Simulation summary

WC gives a film, in (001) orientation, of Zr₂Ag (thickness ≈ 12 Å, Ti substituted for the outermost Zr) a magnetic moment of 0.63 Bohr magnetons per atom.
DFT-r2SCAN gives a CoCu₃(001) slab (Cmcm) (5.3 Å thick film) a magnetic moment of 0.48 Bohr magnetons per atom.
rVV10 predicts that a two-dimensional crystal of MoPtS₃Se (Pm) (1-layer) has a magnetic moment of 0.00 Bohr magnetons per atom.
DFT-PBEsol predicts that a fcc Ni(110) slab (11.2 Å thick film) has a magnetic moment of 0.68 Bohr magnetons per atom.